Computed values

Q: What does r2SCAN+rVV10 give for PtGaSn (F-43m, cubic)?
A: The density ρ is 10.72 g cm⁻³, the formation energy ΔEcp relative to the most competing phases is -2 meV/atom, the E_coh is 4.71 eV atom⁻¹ and the D(EF) is 0.30 per eV per atom.

Q: What does r2SCAN+D4 give for CdC4N2H14Cl4 (P21/c, monoclinic)?
A: The density ρ is 2.12 g cm⁻³ and the formation energy ΔEcp relative to the most competing phases is 50 meV/atom.

Q: What does r2SCAN give for LiInSiO4 (Pnma, orthorhombic)?
A: The density ρ is 4.60 g cm⁻³, the formation energy ΔEcp relative to the most competing phases is -10 meV/atom and the E_coh is 5.36 eV atom⁻¹.

Task: estimate the r2SCAN+rVV10 result for SrIn4 (I4/mmm).
Answer: density ρ 6.35 g cm⁻³, formation energy ΔEcp relative to the most competing phases -4 meV/atom, E_coh 2.91 eV atom⁻¹ and D(EF) 0.18 per eV per atom

Q: What does r2SCAN give for Zn2SiSe4 (I-42m, tetragonal)?
A: The density ρ is 4.69 g cm⁻³, the formation energy ΔEcp relative to the most competing phases is 12 meV/atom and the E_coh is 3.23 eV atom⁻¹.

Task: estimate the r2SCAN result for Co2NbGa (Fm-3m, cubic).
Answer: density ρ 8.96 g cm⁻³, formation energy ΔEcp relative to the most competing phases -117 meV/atom, E_coh 5.03 eV atom⁻¹ and D(EF) 0.20 per eV per atom

When MgNb2O6 (magnocolumbite, Pbcn) is measured, the density is 4.99 g/cm³.
Q: What does r2SCAN give for MgNb2O6 (P21/c, monoclinic)?
A: The density ρ is 4.94 g cm⁻³, the formation energy ΔEcp relative to the most competing phases is 85 meV/atom and the E_coh is 6.42 eV atom⁻¹.

Task: estimate the r2SCAN result for Hf3CN2 (Immm).
Answer: density ρ 13.39 g cm⁻³, E_coh 7.73 eV atom⁻¹ and D(EF) 0.245 per eV per atom